{"compound": "ordered Si0.5Ge0.3125Sn0.1875", "space_group": "Cm, no. 8", "system": "Co_Si (site 7 of 8), site fraction 1/16", "method": "r2SCAN", "DOS within ~0.4 eV of E_F [states/eV per atom]": 0.134}
{"compound": "K2CdCl4", "space_group": "C2/m, no. 12", "method": "MACE-MPA-0 (machine-learned potential)", "bulk modulus K [GPa]": 14}
{"compound": "ordered In0.2Al0.8As0.2Sb0.8", "space_group": "Imm2, no. 44", "method": "r2SCAN", "volume per atom [A^3/atom]": 29.2}
{"compound": "Nb4SnC2S (11-20)", "space_group": "P-6m2, no. 187", "system": "8.1 Å thick layer", "method": "r2SCAN", "computed bandgap energy [eV]": 0.00}
{"compound": "W2Fe3P", "space_group": "P63/mmc", "system": "(10-10) surface, 8.2 Å film", "method": "PBEsol+DMFT", "maximum long-time d-shell magnetic moment in the paramagnetic phase [μB]": 1.800, "largest instantaneous d-shell moment m_inst [μB]": 2.335, "mass enhancement m*/m": 2.352}
{"compound": "Zr2MnRh", "space_group": "P4/mmm", "method": "MACE-MPA-0 (machine-learned potential)", "C44 [GPa]": 41.43, "ν_VRH": 0.327, "polycrystalline longitudinal sound velocity [km/s]": 4.989, "transverse elastic wave velocity in the polycrystal [km/s]": 2.528, "θ_D^el [K]": 328.5}
{"compound": "HfTaSe2Te2", "space_group": "P2/m", "system": "sheet, 1 layer", "method": "r²SCAN+D3(BJ)", "average distance from each atom to its closest neighbor [Å]": 2.684, "thickness excluding van der Waals radii [Å]": 3.679, "unit-cell edge length a [Å]": 3.703, "lattice parameter b [Å]": 6.458}
{"compound": "NiSi", "space_group": "Pmmn", "system": "Al substituting for Ni, 1 in 16", "method": "HSE06", "DOS within ~0.4 eV of E_F [states/eV per atom]": 0.275}
{"compound": "Sc2GeSb2Te7", "space_group": "P-3m1, no. 164", "system": "As_Te (next to 3 Sc), site fraction 1/21", "method": "r²SCAN+rVV10", "unit-cell edge length a [Å]": 4.185, "c-axis lattice parameter [Å]": 23.78, "avg. dopant–NN distance (3 neighbors) [Å]": 2.587, "relative change in volume per atom [%]": -2.451}
{"compound": "CdZn2S2Se", "space_group": "Cm, no. 8", "method": "r²SCAN+rVV10", "computed max. energy gap near E_F [eV]": 1.736, "computed energy of the lowest unoccupied state relative to the highest occupied state [eV]": 1.736}
{"compound": "TiTa6W5 (001)", "space_group": "Immm, no. 71", "system": "13.6 Å thick layer", "method": "HISS", "computed bandgap energy [eV]": 0.00}
{"compound": "SrMnTeO6", "space_group": "P312", "system": "neutral O vacancy, 27-atom cell", "method": "TASK", "net spin magnetization integrated over the cell [μB]": 9, "largest atomic spin magnetic moment [μB]": 3.272}
{"compound": "Sn2HgS3 (100)", "space_group": "I4/mmm, no. 139", "system": "3.9 Å thick layer", "method": "r2SCAN", "CBM depth below vacuum [eV]": 4.01}
{"compound": "ordered Ga0.125Al0.875As0.5Sb0.5", "space_group": "R3m, no. 160", "system": "neutral Ga_Al (site 3 of 7), relative to the pure elements, supercell of 48 atoms", "method": "PBEsol", "E_form [eV]": 0.06}
{"compound": "La2Sn2O7", "space_group": "Fd-3m", "system": "Br substituting for O (next to 4 La), 1 in 28", "method": "HSE06", "remark": "doubtful: it includes the strain energy of another functional's geometry", "substitution energy [eV]": 9.12}
{"compound": "SrAu2ZnGa", "space_group": "I-4m2, no. 119", "method": "r²SCAN+D4", "volume per atom [A^3/atom]": 21.3}
{"compound": "IrCuAl2", "space_group": "Cmme, no. 67", "method": "LDA", "DOS within ~0.4 eV of E_F [states/eV per atom]": 0.089}
{"compound": "Rb2NaHoF6", "space_group": "Fm-3m, no. 225", "method": "PBEsol", "unit-cell edge length a [Å]": 8.838}
{"compound": "NbRh (110)", "space_group": "Pmma, no. 51", "system": "7.8 Å thick layer", "method": "r2SCAN", "DOS within ~0.2 eV of E_F [states/eV per atom]": 0.785}
{"compound": "MoRu3", "space_group": "Cmcm, no. 63", "method": "HSE06", "DOS within ~0.4 eV of E_F [states/eV per atom]": 0.786}
{"compound": "Al₂B₅N₇", "space_group": "R3m, No. 160", "system": "Zn atom occupying a B lattice site (site 2 of 5), 20% Zn", "method": "PBEsol+SOC", "remark": "doubtful", "net spin magnetization integrated over the cell [μB]": 0.240, "largest atomic spin magnetic moment [μB]": 0.143, "largest absolute orbital contribution to an atom's magnetic moment [μB]": 0.001}
{"compound": "PtPd6Cu", "space_group": "P4/mmm", "system": "neutral Cu vacancy, 32-atom cell", "method": "PBEsol", "DOS within ~0.4 eV of E_F [states/eV per atom]": 1.481}
{"compound": "Ni2BiSbAsP", "space_group": "P2_1, no. 4", "method": "SCAN", "computed bandgap energy [eV]": 0.00}
{"compound": "BPSe4 (100)", "space_group": "I-4, no. 82", "system": "8.4 Å thick layer", "method": "r2SCAN", "computed direct gap E_g,dir [eV]": 0.202}